Computed values

We ran DFT-HSE06 on antiferroelectric NaCN [Pmmn, no. 59] and found that its volume is 16 Å³/atom. We ran DFT-r2SCAN on tetragonal Ga<sub>2</sub>AgRhLa [P4/nmm, no. 129] and found that its volume is 20 Å³/atom. We ran HSE06+D3 on rhombohedral H<sub>3</sub>SBr [R3m, no. 160] and found that its volume is 16 Å³/atom. We ran DFT-PBEsol on tetragonal SrSiSO<sub>2</sub> [P4/mmm, no. 123] and found that its volume is 13 Å³/atom.